r2SCAN+rVV10 predicts that Na3AlTe3 (space group P21/c) has a G-modulus of 8 GPa and a Young's modulus of 22 GPa. r²SCAN gives V2C (space group P-3m1) a G-modulus of 98 GPa and a Young's modulus of 258 GPa. r²SCAN gives Pt2AlGe (space group Pmc21) a G-modulus of 63 GPa and a Young's modulus of 169 GPa. r²SCAN gives PaYAs3 (space group P4/nmm) a G-modulus of 59 GPa and a Young's modulus of 147 GPa. r2SCAN+rVV10 predicts that GaBa4KAs2Te3 (space group P21/c) has a G-modulus of 14 GPa and a Young's modulus of 36 GPa. LDA predicts that ZnIr4Ta3 (space group P2/m) has a G-modulus of 102 GPa and a Young's modulus of 273 GPa. r²SCAN predicts that HgCrO4 (space group Cmcm) has a G-modulus of 7 GPa and a Young's modulus of 21 GPa. r²SCAN predicts that BeZnGe2As4 (space group I-4) has a G-modulus of 51 GPa and a Young's modulus of 123 GPa. r2SCAN+rVV10 gives SnMg4As4 (space group Pnma) a G-modulus of 24 GPa and a Young's modulus of 62 GPa. r²SCAN gives In4Pt2Hf5 (space group Pnma) a G-modulus of 59 GPa and a Young's modulus of 154 GPa. r²SCAN predicts that Lu2SiO4(SO4) (space group I-4m2) has a G-modulus of 73 GPa and a Young's modulus of 188 GPa. r²SCAN gives GaHf4C3 (space group R-3m) a G-modulus of 137 GPa and a Young's modulus of 328 GPa. r²SCAN gives Sc2Ba3O6 (space group I4/mmm) a G-modulus of 49 GPa and a Young's modulus of 126 GPa. r2SCAN+rVV10 predicts that VK3Se4 (space group P212121) has a G-modulus of 8 GPa and a Young's modulus of 22 GPa. r²SCAN gives B-type Tb2O3 a G-modulus of 68 GPa and a Young's modulus of 179 GPa. r²SCAN predicts that ZnHfTeO6 (space group P312) has a G-modulus of 44 GPa and a Young's modulus of 119 GPa. r²SCAN gives TiHfO4 (space group Pca21) a G-modulus of 75 GPa and a Young's modulus of 194 GPa. r2SCAN+rVV10 predicts that CdCa3S4 (space group Pm-3m) has a G-modulus of 42 GPa and a Young's modulus of 105 GPa. r²SCAN predicts that VAlZn2N4 (space group Pc) has a G-modulus of 82 GPa and a Young's modulus of 213 GPa. r²SCAN gives Ga5Ti8N4 (space group P-6m2) a G-modulus of 106 GPa and a Young's modulus of 262 GPa. r²SCAN gives HfCu2Rb2Te4 (space group P42/mcm) a G-modulus of 14 GPa and a Young's modulus of 36 GPa. r²SCAN predicts that Re2W10GeSi (space group Pmma) has a G-modulus of 163 GPa and a Young's modulus of 415 GPa. r²SCAN predicts that fcc La (space group Fm-3m) has a G-modulus of 11 GPa and a Young's modulus of 28 GPa. In experiments on La (dhcp, P63/mmc), the shear modulus is 14.9 GPa. In experiments on La (hexagonal, P63/mmc), the Young's modulus is 38.4 GPa (298 K). r²SCAN gives Nb8O9N7 (space group P1) a G-modulus of 116 GPa and a Young's modulus of 302 GPa. r²SCAN predicts that fluorite-type NiSi2 has a G-modulus of 58.2 GPa and a Young's modulus of 156 GPa. r²SCAN gives Nb4HfSi2Sb (space group C2/m) a G-modulus of 94 GPa and a Young's modulus of 239 GPa. r²SCAN predicts that Au5MgBa3 (space group Pnma) has a G-modulus of 16 GPa and a Young's modulus of 42 GPa. r²SCAN predicts that Ga3Pt5 (space group Pmma) has a G-modulus of 56 GPa and a Young's modulus of 153 GPa. r²SCAN gives W4Si8O27 (space group P4) a G-modulus of 29 GPa and a Young's modulus of 75 GPa. r²SCAN predicts that GaAl5O9 (space group C2/m) has a G-modulus of 106 GPa and a Young's modulus of 271 GPa. r²SCAN gives Ta3AgSe6 (space group Cmc21) a G-modulus of 22 GPa and a Young's modulus of 57 GPa. r²SCAN predicts that TlSc3O6 (space group Ia-3) has a G-modulus of 64 GPa and a Young's modulus of 170 GPa.